Simulation summary

PET-OMat-S (machine-learned potential) run on famatinite-type In0.75Ga0.25As (space group I-42m), +3% uniaxial strain along [001] finished: energy relative to the unstrained cell = 4.112 meV/atom, uniaxial stress, positive in tension = 1.599 GPa
MACE-MPA-0 (machine-learned potential) run on monoclinic PdCo3SiGe3 (space group Cm), -1.6% biaxial strain in the (100) plane finished: energy relative to the unstrained cell = 4.491 meV/atom, mean in-plane stress, positive in tension = -3.311 GPa
PET-OMAD-S (machine-learned potential) run on orthorhombic Ta3Cr5 (space group Cmmm), +3% uniaxial strain along [010], other dimensions held finished: energy relative to the unstrained cell = 10.96 meV/atom, uniaxial stress, positive in tension = 8.398 GPa
PET-MAD-S 1.6+D3(BJ) (machine-learned potential) run on BaSnF6 (space group Fm-3m), +0.8% biaxial strain in the (111) plane finished: energy relative to the unstrained cell = 0.194 meV/atom, mean in-plane stress, positive in tension = 0.143 GPa